Calculated properties

Crystal	Space group	Case	Method	Remark	Result
Nb4AuAlC2	P-6m2, no. 187	-	PBEsol	-	elastic constant C33 317.4 GPa; elastic constant C44 113.4 GPa; Poisson's ratio (Hill average) 0.273; longitudinal speed of sound in a polycrystal 6.218 km/s; transverse speed of sound in a polycrystal 3.477 km/s; elastic Debye temperature 472.4 K
Mg2ZnO3	I4/mmm, no. 139	+1.2% uniaxial strain along [110]	PBEsol	-	volume 10 Å³/atom
ordered Hf0.2Ti0.8Se2	P-3m1, no. 164	-	HSE06	doubtful: it includes the strain energy of another functional's geometry	formation energy -1.3 eV/atom
ordered Hf0.5Zr0.5Mo2	F-43m, no. 216	-	HSE06	-	calculated band gap 0.0 eV